DFT results

Q: What does DFT-r2SCAN give for tetragonal HfFe4Al8 intermetallic (I4/mmm)?
A: The magnetic moment is 0.5 μB/atom.

Task: estimate the r2SCAN+rVV10 result for Rb2DyHoTe4 (P2/m).
Answer: distance to the next valence band 0.00 eV